Q: What does hybrid DFT (HSE06) give for potassium magnesium hydride (KMgH3) (Pm-3m)?
A: The calculated energy gap is 3.58 eV.

Q: What does DFT (r2SCAN) give for Zr2Ga3Sb (Pmma)?
A: The calculated energy gap is 0.00 eV.

Task: estimate the hybrid DFT (HSE06) result for HfNF (P21/c).
Answer: calculated energy gap 3.67 eV

Q: What does hybrid DFT (HSE06) give for lead copper iodide (PbCuI3) (P-3m1)?
A: The calculated energy gap is 2.68 eV.

Task: estimate the DFT (r2SCAN) result for radium barium oxide (RaBaO2) (Fd-3m).
Answer: calculated energy gap 2.28 eV

Q: What does hybrid DFT (HSE06) give for Zn4B6O13 (I-43m)?
A: The calculated energy gap is 5.47 eV.
In experiments on it, the band gap is 5.8 eV.

Q: What does an optimally tuned hybrid with spin-orbit coupling give for CaPb2O2Br2 (C2/m)?
A: The calculated energy gap is 3.63 eV.

Q: What does DFT (r2SCAN) give for potassium cadmium thorium oxide (K2CdThO4) (P2/m)?
A: The calculated energy gap is 2.82 eV.

Q: What does DFT (r2SCAN) give for LiAlSi2O6 (C2/c)?
A: The calculated energy gap is 6.46 eV.

Task: estimate the DFT (r2SCAN) result for Ca3PBrCl2 (P4/mmm).
Answer: calculated energy gap 2.05 eV

Q: What does hybrid DFT (HSE06) give for Cd3PCl3 (Pm-3m)?
A: The calculated energy gap is 0.59 eV.
As measured, Cd3PCl3 (phase not stated) has an optical gap of 2.7 eV (UV-visible absorption).

Q: What does rev-vdW-DF2 give for lead magnesium zinc chloride (PbMgZn3Cl12) (P312)?
A: The calculated energy gap is 1.58 eV.

Q: What does DD-r2SCANH with spin-orbit coupling give for cesium lithium fluoride (CsLiF2) (C2/c)?
A: The calculated energy gap is 11.74 eV.

Q: What does hybrid DFT (HSE06) give for GeCl4 (P21/c)?
A: The calculated energy gap is 5.57 eV.

Q: What does hybrid DFT (HSE06) give for barium indium nitride (Ba3In2N2) (Cmcm)?
A: The calculated energy gap is 0.00 eV.

Q: What does hybrid DFT (HSE06) give for TlSbO3 (P-31m)?
A: The calculated energy gap is 3.45 eV.

Q: What does hybrid DFT (HSE06) give for rubidium potassium sulfide (RbK3S4) (P-3m1)?
A: The calculated energy gap is 2.66 eV.

Q: What does DFT (r2SCAN) give for ScIrB4 (Cmmm)?
A: The calculated energy gap is 0.00 eV.

Q: What does DFT (r2SCAN) give for BaAl2 (P6/mmm)?
A: The calculated energy gap is 0.00 eV.

Task: estimate the DFT (r2SCAN) result for PdSbTe (P213).
Answer: calculated energy gap 0.00 eV
Experimentally, PdSbTe (cobaltite type) has a band gap of 0 eV (a metal, no gap).

Task: estimate the hybrid DFT (HSE06) result for lead platinum chloride (PbPtCl6) (R-3).
Answer: calculated energy gap 2.53 eV

Task: estimate the DFT (PBE) result for intermetallic Hf2Pd3Au3 (Pmm2).
Answer: calculated energy gap 0.00 eV

Task: estimate the optB88-vdW result for thallium bismuth chloride (TlBiCl6) (C2/m).
Answer: calculated energy gap 1.50 eV

Q: What does DFT (PBE) give for intermetallic OsRh3 (R-3m)?
A: The calculated energy gap is 0.00 eV.

Q: What does DFT (r2SCAN) give for TmPdIn (P-62m) (remark: 4f levels left out)?
A: The calculated energy gap is 0.00 eV.

Q: What does DFT (r2SCAN) give for sodium zirconium oxide (Na2ZrO3) (C2/m)?
A: The calculated energy gap is 5.03 eV.

Q: What does hybrid DFT (HSE06) give for TiSiO4 (I41/amd)?
A: The calculated energy gap is 4.38 eV.

Task: estimate the DFT (r2SCAN) result for cesium rubidium gallium oxide (CsRbGa2O4) (I-4).
Answer: calculated energy gap 3.85 eV

Q: What does hybrid DFT (HSE06) give for thallium yttrium telluride (TlYTe2) (R-3m)?
A: The calculated energy gap is 1.03 eV.

Task: estimate the DFT (r2SCAN) result for terbium copper silicide (Tb3Cu4Si4) (Immm) (remark: 4f levels left out).
Answer: calculated energy gap 0.00 eV

Q: What does r2SCAN+rVV10 give for lithium lead chloride (Li2PbCl6) (P-31m)?
A: The calculated energy gap is 1.04 eV.

Q: What does DFT (r2SCAN) give for indium zirconium nitride (In3Zr4N3) (R-3m)?
A: The calculated energy gap is 0.00 eV.